Simulation summary

Q: What does DFT-PBEsol give for tetragonal Fe₃Pt₂Ni₅(110) in #123 (3.7 Å film)?
A: The net magnetization is 1.34 μ_B/atom.

Task: estimate the PBEsol+SOC result for tetragonal MnIr₄ in #87 (remark: not the ground state).
Answer: net magnetization 0.54 μ_B/atom